Calculations on W2S2SeTe in P3m1 with PBEsol0 yield a calculated largest energy gap near the Fermi level of 1.001 eV and a calculated energy gap between occupied and unoccupied states of 1.001 eV.